Computed values

[rigid-ion Morse (force field)] TiGeO4 (space group Cmmm), at 5 GPa: bulk modulus = 277 GPa
[MACE-MPA-0 (machine-learned potential)] tetragonal HfZrGe2O8 (space group #82), +1% biaxial strain parallel to (100): energy relative to the unstrained cell = 2.332 meV/atom, mean in-plane stress, positive in tension = 3.471 GPa
[PBE+D3(BJ)] beta-BiI, (100)-plane biaxial strain: +3.6%, cell clamped out of plane: hole mass (harmonic mean over directions) = 0.253 m_e, energy relative to the unstrained cell = 12.18 meV/atom, mean in-plane stress, positive in tension = 1.262 GPa
[GGA-PBE] monoclinic Cd5Zn5S2Se8 (space group #8): hole mass (harmonic mean over directions) = 0.247 m_e
[PET-OMat-S (machine-learned potential)] orthorhombic TaW2Si6 (space group #21): shear modulus (Hill average) = 131.4 GPa, Young's modulus (Hill average) = 324.3 GPa
[AM05] wurtzite AlN (space group P63mc): mean electron mass = 0.30 m_e
[GGA-PBE] cubic Sr3PbF8 (space group #221): energy of formation = -3.56 eV/atom
[r2SCAN meta-GGA] TiSn2S3Se3, sheet, -1% uniaxial strain along a shortest lattice vector (remark: doubtful): electron affinity = 6.00 eV
[PET-OMAD-S (machine-learned potential)] cubic VC (space group #225), using the TiC cell parameters (remark: without LO-TO splitting): top optical phonon = 441 cm-1
[GGA-PBE] monoclinic BaSrAs4O12 (space group #10): hole mass (harmonic mean over directions) = 3.040 m_e
[HSE06 hybrid DFT] tetragonal SnPb3O4 (space group #107), -2.4% biaxial strain parallel to (001): calculated band gap = 1.16 eV
[PBEsol+D3] rhombohedral CdZnAsBr (space group #160): lowest optical phonon at the zone centre (negative if imaginary) = 45.54 cm⁻¹